- trigonal RbLiSnCl6 (P312, #149): DFT-r2SCAN (remark: doubtful) hole mass (harmonic mean over directions) 5.647 m_e
- PbLaNaSeTe2 (Cmcm): DFT-PBEsol hole mass (harmonic mean over directions) 0.591 m_e